Computed values

HISS+SOC run on WNbS2TeSe (space group No. 6) finished: computed VBM–CBM gap = 0.00 eV
GW (G0W0@HSE06) run on ScAlN2 (space group No. 156), pressure: 10 GPa finished: computed VBM–CBM gap = 3.49 eV
DFT (LDA) run on 2H-NbS2 (space group No. 194), biaxial ε∥ = +1.2%, (0001) plane finished: computed VBM–CBM gap = 0.00 eV; vs observed: unstrained NbS2 (2H, P63/mmc): band gap = 0 eV (a metal, no gap)
DFT-PBEsol run on SrCuGe2Si (space group I4mm) finished: computed VBM–CBM gap = 0.00 eV
DFT (LDA) run on Sb2ScAlO6 (space group R3m) finished: computed VBM–CBM gap = 2.80 eV
B3PW91 run on LiBaInSb2 (space group No. 119) finished: computed VBM–CBM gap = 0.78 eV
DFT-PBEsol run on Zn2Y (space group P6/mmm) finished: computed VBM–CBM gap = 0.00 eV
DFT-HSE06 run on MnFe2Al3 (space group Cmmm), on the lattice of MnFe2Ga3 finished: computed VBM–CBM gap = 0.00 eV
vdW-DF-cx run on Ag3Tl2BiO6 (space group No. 12), biaxial ε∥ = +0.8%, (100) plane finished: computed VBM–CBM gap = 1.12 eV
DFT-HSE06 run on AlVO4 (space group No. 216), pressure: 6 GPa finished: computed VBM–CBM gap = 5.23 eV
HSEsol run on TiZrPtS6 (space group No. 156) finished: computed VBM–CBM gap = 0.76 eV
revTPSS run on PbMgSnS3 (space group No. 44) finished: computed VBM–CBM gap = 0.28 eV
HISS run on Sc2SnS4 (space group No. 12) finished: computed VBM–CBM gap = 1.09 eV
DFT-HSE06 run on SrNiRuGe2 (space group No. 22) finished: computed VBM–CBM gap = 0.00 eV
DFT-r2SCAN run on Ta2WTi (space group No. 216) finished: computed VBM–CBM gap = 0.00 eV
DD-RSH-CAM run on Al2PAs (space group No. 26), pressure: 2 GPa finished: computed VBM–CBM gap = 2.44 eV